DFT results

crystal & space group & theory & worst-axis ρ$_{0λ}$ [×10⁻¹⁶ Ω m²] \\
\hline
YPd$_2$Au$_4$ & I4/mmm, #139 & r2SCAN meta-GGA & 23.9 \\
Ti$_5$PdZn$_2$ & I4/mmm, #139 & r2SCAN meta-GGA & 138 \\
V2MoCr8 & C2/m & r2SCAN meta-GGA & 28.2 \\
Sc$_2$Mo$_2$C$_3$ & C2/m, #12 & r2SCAN meta-GGA & 49.7 \\